Formula, Space group, Theory, Result
monoclinic RbK2Tl3Br6, #12, r2SCAN+rVV10, nearest neighbours (K–Br) 3.26 Å; nearest neighbours (Tl–Br) 3.26 Å; nearest neighbours (Rb–Br) 3.35 Å
LiAgTcF6, P-31c, r²SCAN, nearest neighbours (Tc–F) 1.95 Å; nearest neighbours (Li–F) 2.03 Å; nearest neighbours (Ag–F) 2.44 Å
orthorhombic HfWMn, #74, r²SCAN, nearest neighbours (W–Mn) 2.59 Å; nearest neighbours (W–W) 2.59 Å; nearest neighbours (Hf–Mn) 3.03 Å
hexagonal UCuGa, #194, r²SCAN, nearest neighbours (Cu–Ga) 2.67 Å; nearest neighbours (U–U) 2.86 Å
monoclinic Ag2Hg2US6, #12, r2SCAN+rVV10, nearest neighbours (Hg–S) 2.39 Å; nearest neighbours (U–S) 2.49 Å; nearest neighbours (Ag–S) 2.60 Å
hollandite KIr4O8, #12, r²SCAN, nearest neighbours (Ir–O) 1.96 Å; nearest neighbours (K–O) 2.61 Å
cubic MgTaRuRh, #216, r²SCAN, nearest neighbours (Mg–Rh) 2.69 Å; nearest neighbours (Ta–Ru) 2.69 Å
orthorhombic Eu2CdP2, #36, r2SCAN+rVV10, nearest neighbours (Cd–P) 2.59 Å; nearest neighbours (Eu–P) 2.89 Å